Computed values

## BaNbSb2 (R-3m)
OFR2 results
remark: doubtful: it includes the strain energy of another functional's geometry
E_form: -0.5 eV atom⁻¹

## tetragonal Rb5RhSeO2 (P4/mmm)
DFT-PBEsol results
E_form: -1.0 eV atom⁻¹

## triclinic Mo2RuTe4 (P-1)
r2SCAN+rVV10 results
remark: doubtful: it includes the strain energy of another functional's geometry
E_form: -0.4 eV atom⁻¹

## orthorhombic Mo2As2P (Imm2), ordered Imm2 structure with 10% unlike-atom pairs
hybrid DFT (HSE06) results
remark: doubtful: it includes the strain energy of another functional's geometry
E_form: -0.3 eV atom⁻¹

## TaRu2Al6 (Fmmm)
PET-OMat-S (machine-learned potential) results
E_form: -0.4 eV atom⁻¹

## tetragonal NaCdSi (P4/nmm)
MACE-MPA-0 (machine-learned potential) results
E_form: 0.1 eV atom⁻¹

## cubic NbIrCu4 (F-43m)
DFT (LDA) results
E_form: -0.2 eV atom⁻¹

## rhombohedral Y3Cd2Al7 (R-3m)
vdW-DF2 results
E_form: -0.3 eV atom⁻¹

## orthorhombic Sr3PtAl2InSb2 (Amm2)
DFT-PBEsol results
E_form: -0.7 eV atom⁻¹

## trigonal Pd3Nb2S8 (P-3m1)
r2SCAN+SOC results
remark: doubtful: it includes the strain energy of another functional's geometry
E_form: -0.7 eV atom⁻¹

## trigonal NbMo2Se2Te4 (P3m1)
DFT (r2SCAN) results
remark: doubtful: it includes the strain energy of another functional's geometry
E_form: -0.5 eV atom⁻¹

## orthorhombic Ag4Cl2IBr (Ama2)
DFT (r2SCAN) results
E_form: -0.5 eV atom⁻¹

## Li2WF6 (P312)
DFT (LDA) results
remark: doubtful: it includes the strain energy of another functional's geometry
E_form: -2.7 eV atom⁻¹

## tetragonal MnGe4Se5 (I4)
PET-OMat-S (machine-learned potential) results
remark: not the ground state
E_form: -0.2 eV atom⁻¹

## tetragonal dimagnesium titanate
DFT (r2SCAN) results
E_form: -3.2 eV atom⁻¹
measured: Mg2TiO4 (Fd-3m): formation enthalpy -2164 kJ/mol (298 K)

## trigonal Fr2HfH6 (P-3m1)
hybrid DFT (HSE06) results
E_form: -0.1 eV atom⁻¹